First-principles data

sublimation Zn2(S2CNEt2)2(Et)2(s) → Zn2(S2CNEt2)2(Et)2(g), P21/c phase, molecular solid, 2 formula units in each primitive cell | PBE0-D4//rev-vdW-DF2 (remark: the same calculation in rev-vdW-DF2 missed its lab check on differences between like compounds) | static sublimation energy (no vibrations) 150.0 kJ/mol | sublimation enthalpy at 298 K 147.2 kJ/mol | D4 dispersion part of the static sublimation energy 153.3 kJ/mol
hexagonal VSi2 (vanadium disilicide) (P6_222), diffusion of interstitial H, at the top of the highest barrier on the 3D diffusion pathway, 2 Si and 1 V neighboring H | r²SCAN | shortest H-Si distance 1.61 Å | shortest H-V distance 1.64 Å | distance of H from the nearest ideal Si site 1.37 Å | length of H's hop 1.95 Å
polar orthorhombic (Pca21) HfO2 with In on 6.25% of the cation sites and compensating vacancies on 1.56% of the O sites, (111) film at +2% biaxial strain, one quasi-random Hf30In2O63 cell, single domain, axis 1 the long one and 3 along the polarization as counted from fluorite | r²SCAN (remark: not checked against measurements) | elastic constant C44 83 GPa | elastic constant C55 57 GPa | elastic constant C66 102 GPa
regular Hf-O bond near the interface of amorphous HfO2 on monolayer WSe2, 2.4 Å into the amorphous HfO2 from interface 1, total charge 0, reaction: Hf-O + H2O → Hf-OH + H-O | HSE06+D3(BJ) (remark: one path at one site in one model; not checked against measurements) | energy of the initial state relative to the neutral site alone and H2O in the gas -0.81 eV | energy of the transition state relative to the neutral site alone and H2O in the gas 0.23 eV
hcp Ru (P63/mmc), Pt on Ru's site next to a vacancy of Ru, in the lowest form on its migration path | PBEsol (remark: a rival form or path lies close; this method missed its lab check) | relaxation volume -2.6 Å³
amorphous InGaZnO4 (cooled at 270 K/ps), In atom (bonded to 5 O at 2.06 to 2.25 Å), defect-free, quenched sample 5 | r2SCAN with semicore states (remark: such values missed their lab check, which had only other elements; a learned potential made the glass) | quadrupole coupling C_Q of ¹¹⁵In 225 MHz
otherwise H-covered 4H-SiC(0001) with bilayer steps, reaction SiH2(g) → SiH2* (addition to dangling bonds; the Si atom bridges the two sites) at two neighbouring atoms of a step's edge (bare C and bare C), 2.62 nm² cell | RPBE//r2SCAN+rVV10 (remark: not checked against measurements; a structure isn't fully relaxed; one of the step's bonds has already formed) | adsorption energy before reaction (negative if bound) -3.07 eV
gaseous IrCl3(NH2), name: amidotrichloroiridium | B2GP-PLYP-D3(BJ)//ωB97X-D3(BJ) (remark: not checked against measurements; spin-contaminated; a ground state's spin is unsure) | adiabatic electron affinity 3.87 eV
amorphous SiO2 with a methylated surface, used as a model of SiOCH, having 2.8 Si-CH3 and 1.4 OH per square nanometer, pyridine adsorbed, 1.45 nm² supercell | r2SCAN+rVV10 (remark: one patch of a glass that a learned potential made; the slab may have a lower form) | change in the cell's dipole moment on adsorption (positive if its positive end points outward) 0.23 e Å | zero-point correction to the adsorption energy 0.04 eV | harmonic entropy of adsorption (250 °C, 1 bar) -160 J/(mol K)
Y/Sb co-substituted anatase TiO2 with 1 Y and 1 Sb on the Ti sublattice per 8 f.u., lowest-energy config. found, stress σ = 0, s.g. P1 | DD-PBE0 on r2SCAN+rVV10 geometries (remark: not checked against measurements) | calculated band gap 3.87 eV
monoclinic ZrO2 (P21/c), C on Zr's site, neutral, C relaxed off the site, like an interstitial beside a vacancy, 1e20 defects/cm³, averaged over directions | PBEsol (partly with r2SCAN force constants) + T-matrix and Boltzmann transport (remark: the same calculation in r2SCAN missed its lab check; the host's anharmonic force constants fit less well than usual) | lattice thermal conductivity at 300 K (free paths limited by boundaries to 20 nm) 4.18 W/(m K) | lattice thermal conductivity at 300 K (free paths limited by boundaries to 100 nm) 5.76 W/(m K) | lattice thermal conductivity at 300 K (free paths limited by boundaries to 1000 nm) 7.43 W/(m K)
an antiparallel bilayer of PtS2 on HfS2 midway between AbC AcB and AbC BaC stacking, sites lettered from the bottom, anions in capitals, strained to a common lattice | HSE06-D3(BJ) on r2SCAN+rVV10 geometries (remark: not checked against measurements; sensitive to the layer spacing, which this method didn't relax) | energy relative to AbC AcB stacking 27.81 meV per unit cell
a-In–Ga–Zn–O with cation ratio In:Ga:Zn = 1:3:2, In atom (neighbours O at 2.10, 2.14, 2.14, 2.23, 2.24 and 2.45 Å; nearest metal Ga at 3.09 Å; 2.8 Å from the defect) at interstitial H (charge 0; as H on metal; nearest metals Zn at 1.7 Å, Zn at 1.9 Å, Zn at 2.7 Å, In at 2.8 Å and Zn at 2.8 Å) | HSE06 on r2SCAN geometries (remark: a learned potential made the glass; this form is never the stable one in HSE06) | net s spin on the atom (in its PAW sphere) -0.001 electrons | net p spin on the atom (in its PAW sphere) -0.002 electrons | net d spin on the atom (in its PAW sphere) 0.000 electrons
polar Pca2₁ HfO2 containing Gd on 6.25% of cation sites together with compensating O-site vacancies on 1.56% of O sites, (001) film, equibiaxial strain +1%, one SQS realization, cell contents Hf30Gd2O63 | HSE06 on r2SCAN+rVV10 geometries (remark: not checked against measurements; 4f levels left out) | calculated band gap (counting any defect levels) 4.91 eV
dissociation of adsorbed SiClI3 into SiClI2* and I* on Si-terminated TaSi2(10-12) | harmonic transition-state theory on rev-vdW-DF2 (remark: this method missed its lab check on barriers) | log10 of the forward rate constant in s⁻¹ (200 °C) 11.3 | log10 of the forward rate constant in s⁻¹ (300 °C) 11.5 | log10 of the forward rate constant in s⁻¹ (400 °C) 11.7 | log10 of the reaction probability per collision from the gas (300 °C) -0.2
β-Si3N4(0001) (6.0 NH2 nm⁻², 6.0 NH nm⁻²) covered with 2.7 nm⁻² of adsorbed HF, reaction HF(g) → HF(surface, split or whole), 1.50 nm² surface cell | HSE06//r2SCAN+rVV10 (remark: not checked against measurements) | mean reaction energy (from zero up to this coverage) -1.04 eV | mean reaction energy (from 1.3 per nm² up to this coverage) -1.13 eV
Ge solute at the Σ5(310)[001] STGB in bcc Mo, one impurity atom per 0.78 nm² | RPBE (remark: only its sign in r2SCAN was checked against measurements) | Rice-Wang change in the work of separation per solute atom (negative if embrittling) (solute at its most stable site on either fracture surface) -1.52 eV
NiO (100) surface, no adsorbates, reaction Ni* + 2 CH3COOH(g) → Ni vacancy holding 2 H + Ni(CH3COO)2(g) at a top Ni atom (originally bonded to 5 O), 1.38 nm² surface cell | HSE06-D3(BJ)//r2SCAN+rVV10 (remark: r2SCAN+rVV10 missed its lab check on which materials etch; a structure isn't fully relaxed; another spin state is close in energy) | overall reaction energy per atom removed 1.13 eV
the first transition state in the aqueous cleavage of the Si-O bond of Si(OSiH3)(OH)F-OSiH3 (a cluster model of SiO2) by acid hydrolysis with H3O⁺, 3 further explicit waters, etchant at 1 mol/L, associative path; at this point: Si-O forms | B3LYP-D4/C-PCM | Si-O distance (bond to the leaving group) 1.623 Å | magnitude of the imaginary frequency 117 cm-1 | Si-O distance (forming bond) 2.264 Å | angle between the forming bond and the bond to the leaving group 81 degrees
wurtzite gallium nitride (P6_3mc), (Sc_Ga–V_N) defect complex, total spin moment of 0 μB in the +3 charge state and 1 μB in the +2 charge state, with a metastable structure in the +2 charge state | r²SCAN (remark: the pair isn't bound at some charges; one charge would lose its carrier to a band; this method missed its lab check) | transition level above valence band (+3/+2) -0.21 eV | transition level below conduction band (+3/+2) 2.57 eV
Ce-doped t-Hf0.25Zr0.75O2 (P42/nmc, 6.25% Ce on cation sites), relaxed lattice parameters and positions (zero stress), one Zr23Hf7Ce2O64 SQS, no configurational averaging | r2SCAN+rVV10 | shortest edge of the pseudocubic cell 5.095 Å | middle edge of the pseudocubic cell 5.098 Å | longest edge of the pseudocubic cell 5.211 Å
reaction Pt(MeCp)(CH3)3* → Pt(CH3)3* + (MeCp)* on Pt(111) | RPBE//rev-vdW-DF2 | energy of the transition state relative to the gas-phase reactant 0.90 eV
bare monoclinic HfO2(-111), C atom (in C4H10N; bonded to 3 H and C; one of 3 alike) of reacted SiH2(NHtBu)2 (split into C4H12NSi (on Hf and O) and C4H10N (on Hf)), coverage 0.76 per nm² | PBEsol ΔSCF on r2SCAN+rVV10 geometries (remark: not checked against measurements; other products may be lower) | core-level C 1s binding-energy shift (relative to C bonded to 3 H and C in gaseous SiH2(NHtBu)2) -0.21 eV
O2 on the clean wurtzite ZnO(10-10) surface, molecular adsorbate, areal density 0.75 nm⁻² | r2SCAN+rVV10 | deformation energy of the surface 0.01 eV | deformation energy of the adsorbate 0.00 eV | interaction energy of the deformed adsorbate and surface -0.27 eV | nonlocal dispersion term of the adsorption energy -0.11 eV | zero-point energy change on adsorption 0.02 eV | highest harmonic wavenumber of the adsorbate 1587 cm-1